First-principles data

Crystal	Symmetry	System	Method	Remark	Result	expt.
Ti4CN2	Cmcm	-	DFT (r2SCAN)	-	K0 250 GPa	-
Ti2GeSi	P2_1/m	-	DFT (PBEsol)	-	K0 147 GPa	-
Bi7Ni8WY8	F-43m	-	hybrid DFT (HSE06)	-	calculated electronic band gap 0.23 eV	-
Sn4Sr4O11	P1	lithium in an interstitial position (Li_{i})	the study of a defect (r2SCAN, against HSE06's band edges, with one trapped carrier's self-interaction removed)	-	defect formation energy (DFE) with EF at the center of the band gap, under defect-favoring growth conditions 1.68 eV; formation energy of the interstitial with the Fermi level at midgap, referenced to the pure element 0.23 eV	-
wurtz-stannite SnCdCu2Se4	-	-	DFT (r2SCAN)	-	formation energy per atom -0.45 eV per atom	-
eta-Zn3Zr3O(100) slab	-	-	r2SCAN+rVV10	-	surface energy 2.02 J/m^2	-
WTeO6	P2_1/c	-	the study of doping limits (r2SCAN+rVV10, against HSE06's band edges)	-	CBM energy minus n-type Fermi-level pinning energy 0.24 eV; p-type doping limit relative to the valence band maximum 1.85 eV	-
AlPd2Eu	Pnma	-	DFT (r2SCAN)	-	density 8.36 g/cm³; formation energy ΔEcp relative to the most competing phases 42 meV/atom; cohesive energy Ec 4.29 eV per atom; electronic density of states at the Fermi level N(EF) 0.71 per eV per atom	-
Mo3RuB3	Cmcm	(130) surface	RPBE	-	H adsorption energy (RPBE) -0.832 eV; adsorption energy of CO calculated with the RPBE functional -1.80 eV; E_ads(H) − E_ads(CO) (RPBE) 0.97 eV	-
TiNi4GeO8	F-43m	start: r²SCAN	spin-polarised G0W0@r2SCAN	-	lowest empty d level relative to the conduction band minimum (G0W0 on top of r²SCAN) 0.19 eV	-
ScBiSe3	P2_1/m	neutral vacancy on the selenium sublattice (VSe), Se-rich	DFT (r2SCAN)	-	defect formation enthalpy ΔHf 1.50 eV	-
InPrTe2	R-3m	-	r2SCAN+rVV10	-	formation energy per atom -1.16 eV per atom	-
HfCaSi2O7(001) slab	C2	-	the study of adsorption in HSE06+D4 (starting from r2SCAN's structures)	-	CO adsorption energy (HSE06+D4) -1.30 eV	-
ZnGaAsS	R3m	(01-18) surface	DFT (r2SCAN)	-	surface energy 0.61 J/m^2	-
Mg3V2O8	Cmce	-	DFT (r2SCAN)	-	density 3.53 g/cm³; formation energy ΔEcp relative to the most competing phases -27 meV/atom; cohesive energy Ec 5.69 eV per atom	density = 3.473 g/cm³ (orthorhombic, calculated from unit cell, X-ray)
Dy2O3	P-3m1	start: r²SCAN	GW (G0W0@r2SCAN)	4f levels left out	calculated electronic band gap 6.38 eV	Dy2O3 (Ia-3): band gap = 4.9 eV
Ga3GeAs4	I-42m	-	r2SCAN+rVV10	-	density 5.17 g/cm³; formation energy ΔEcp relative to the most competing phases 117 meV/atom; cohesive energy Ec 3.40 eV per atom; electronic density of states at the Fermi level N(EF) 0.30 per eV per atom	-
Pd6SrAs4	P-6m2	-	RPBE	−0.27 eV and −0.27 eV on other faces	H adsorption energy (RPBE) -0.039 eV	-
AlNb2B6	P6/mmm	neutral vacancy on the niobium sublattice (VNb), Nb-rich	DFT (r2SCAN)	-	defect formation enthalpy ΔHf 1.55 eV	-
Sn3Sc2O9	P6_3/mcm	-	DFT (r2SCAN)	-	formation energy per atom -2.24 eV per atom	-
Bi3ScBa3	Cmce	germanium on the bismuth site (GeBi)	r2SCAN+rVV10, against HSE06's band edges	-	acceptor charge transition level referenced to the VBM 0.26 eV; deepest defect energy level (above the VBM or below the CBM, whichever is closer) 0.26 eV	-
Ga2GeO5	Pnma	-	DFT (r2SCAN)	-	density 5.10 g/cm³; formation energy ΔEcp relative to the most competing phases 33 meV/atom; cohesive energy Ec 4.92 eV per atom	Ga2GeO5 (Pnnm): density = 4.98 g/cm³
Mg6SnO8	Fm-3m	-	DFT (r2SCAN)	-	formation energy per atom -2.69 eV per atom	-
Cr8WMo7F48	R-3	-	r2SCAN+U	the magnetic order is undecided	net magnetization 0.00 μB/atom	-